First-principles data

## ScIrPtAl (F-43m, cubic)
r²SCAN results
bare Drude plasma energy: 5.84 eV
energy of the lowest-lying plasmon: 17.62 eV
quasi-static Q_LSPR (−ε_1/ε_2) at 633 nm: 0.37
solar absorptance of an opaque sample: 42 %
light transmittance τ_v of a 10 nm layer: 43 %
mean imaginary part of the interband dielectric function from 800 to 2500 nm: 26

## HgIn4P4S (R3m, rhombohedral)
r2SCAN+rVV10 results
avg. Bader charge (Hg): 0.46 e
avg. Bader charge (In): 0.99 e
avg. Bader charge (P): -0.91 e
avg. Bader charge (S): -0.76 e

## Ca2AuZn6 (P-3m1, trigonal)
r²SCAN results
abs. cross section per particle volume (small sphere in water, 400–700 nm): 17 μm²/μm³
abs. cross section per particle volume (small sphere in water, 700–1350 nm): 2.9 μm²/μm³

## CaMg8 (I4/mmm, tetragonal)
r²SCAN results
avg. Bader charge (Ca): 1.17 e
avg. Bader charge (Mg): -0.15 e

## Ra2NBr (R-3m, rhombohedral)
r2SCAN+rVV10 results
principal EFG component V_zz at the Br site: 4.92 ×10²¹ V/m²
EFG asymmetry (Br): 0.00
absolute value of the nuclear quadrupole coupling constant of bromine: 36.7 MHz
highest Br NQR frequency: 18.4 MHz

## Rb2PdICl3 (Amm2, orthorhombic)
r2SCAN+rVV10 results
enthalpy of formation: -1.52 eV/atom

## InNbTeO5(TeO3) (Pca2_1, orthorhombic)
r2SCAN shifted to the HSE06 gap results
direct optical absorption onset E_onset at 1 μm⁻¹: 4.63 eV
calculated absorption threshold measured from the band-gap energy: 0.66 eV
direct optical absorption onset E_onset at 10 μm⁻¹: 5.04 eV
absorption coefficient at 589 nm from direct transitions: 0.00 per μm
ideal solar cell efficiency for a 0.5 μm thick absorber with direct absorption only: 0.0 %

## Ca3AuIn3Ge2 (P-62m, hexagonal)
r²SCAN results
elastic constant C11: 108 GPa
elastic constant C12: 34.4 GPa
elastic constant C13: 31.9 GPa
elastic constant C33: 118 GPa
elastic constant C44: 45.9 GPa

## Ag2InGaSe4 (I-4)
r2SCAN+rVV10 results
splitting of the top two valence bands: 0.12 eV

## CaScZn17 (R3m, rhombohedral)
r²SCAN results
reflectivity for light of wavelength 450 nm: 68 %
reflectivity for light of wavelength 550 nm: 62 %
reflectivity for light of wavelength 633 nm: 58 %
reflectivity for light of wavelength 650 nm: 59 %

## AgTeCl (C2/m, monoclinic)
r2SCAN+rVV10 results
electronic density of states at the Fermi level N(E_F): 0.34 per eV per atom

## LaCm3(PO4)4 (Cm, monoclinic)
r²SCAN results
density of states effective mass for electrons: 25 m₀
N_c at 300 K: 3.1e+21 cm^-3
energy offset of the next same-spin conduction band: 0.00 eV
energy of the opposite-spin conduction band minimum above the CBM: 0.19 eV
hole effective mass: 28 m₀
valence band DOS mass: 21 m₀